Simulation summary

hexagonal NaAlAsH (space group P6_3mc) was studied in r²SCAN (remark: without LO-TO splitting), where its ω_max(Γ) equals 1674 cm-1.